Computed values

Compound & Space group & System & Method & Remark & Result \\
\hline
monoclinic C16H18Au2Cl2S2 & P21/c, no. 14 & - & r2SCAN+rVV10 & - & zz component of the Au electric-field-gradient tensor in its principal axis system -50.1 ×10²¹ V/m²; Au-site field-gradient asymmetry parameter 0.13; absolute value of the nuclear quadrupole coupling constant of gold 662 MHz; highest-frequency Au NQR line 332 MHz \\
tetragonal InCuTe2 & I-42d, no. 122 & In_Te & HSE06 & further charges may be stable & E(0/-1) - E_VBM 0.64 eV; E_CBM - E(0/-1) 0.39 eV \\
Mn3SiS2F6 & C2 & - & r2SCAN+U & - & effective mass of holes along c* 1.3 m0; hole effective mass along a 3.8 m0; b-axis hole effective mass 13 m0 \\
junction between In0.1875Ga0.8125N and Al0.8125Ga0.1875N on GaN(0001) & - & - & HSE06+SOC & this method failed a lab check: barrier for holes & valence band offset (first layer relative to the second layer) 0.615 eV \\
orthorhombic Pt3Rh2Ni3 & Immm, no. 71 & - & r2SCAN+SOC & - & MAE/V 1.74 MJ/m³; magnetocrystalline energy 0.23 meV per magnetic atom; magnetocrystalline anisotropy field μ₀H_A 6.9 T; magnetic hardness parameter √(K/(μ₀M_s²)) 2.35; BH_max limit 79 kJ/m³ \\
LaVO4 & P21/c & Cl on O's site, site 4e at 0.34 0.61 0.02, in the growth that favours it most & r2SCAN with HSE06 band edges & further charges may be stable & E_form (E_F at midgap) 0.79 eV \\
tetragonal Sn2CdMgAs4 & I-4, no. 82 & O_As & HSE06 & - & E(+1/-1) - E_VBM 0.72 eV; E_CBM - E(+1/-1) 0.12 eV \\
tetragonal Pt6CrMo & P4/mmm, no. 123 & - & r2SCAN & - & zz component of the Mo electric-field-gradient tensor in its principal axis system -0.28 ×10²¹ V/m²; absolute value of the nuclear quadrupole coupling constant of molybdenum 0.150 MHz; highest-frequency Mo NQR line 0.045 MHz \\
rhombohedral In2RhRuLa6 & R-3, no. 148 & - & r2SCAN & - & shear modulus 17.2 GPa; Young's modulus 46.2 GPa; universal anisotropy factor A_U 0.19 \\
Ra3Yb2O5Te & P4/mmm & - & r2SCAN & - & theoretical minimum direct band gap 0.28 eV \\
EuMg3Ge3 & Cmcm & - & r2SCAN+U & - & paramagnetic Curie temperature θ_p -34 K \\
W(110)/ML PbI2 contact & - & - & r2SCAN+rVV10 with HSE06 band edges & the sheet didn't stay whole; this method failed a lab check: a barrier's change between two contacts, against spectra & Φ_Bn 1.235 eV \\
tetragonal AlIr2HfCa & I-4m2, no. 119 & - & r2SCAN & - & zz component of the Hf electric-field-gradient tensor in its principal axis system 11.1 ×10²¹ V/m² \\
orthorhombic Sr4SbNTe & Cmcm, no. 63 & - & r2SCAN+SOC & The undoped crystal's own electrons and holes change the coefficient by 10 μV/K or more up to 10¹⁹ per cm³ at 900 K, and the second set's often at heavier doping and lower temperature too. Those values hang on the gap, and on giving electrons and holes the same relaxation time. r2SCAN usually makes a gap too narrow. HSE06 gives these bands a gap of 1.09 eV & ratio of c-axis electrical conductivity to relaxation time at room temperature without doping 2.2e-06 ×10¹⁸ per Ω m s \\
In2Ir2O7 & Fd-3m & 193Ir Mössbauer spectrum & r2SCAN & - & quadrupolar splitting for Ir -1.29 mm/s; zz component of the Ir electric-field-gradient tensor in its principal axis system -8.37 ×10²¹ V/m²; Ir-site field-gradient asymmetry parameter 0.00 \\
rhombohedral Ni8MnSc3 & R3m, no. 160 & - & r2SCAN+SOC & - & MAE/V -0.023 MJ/m³; magnetocrystalline energy -0.023 meV per magnetic atom \\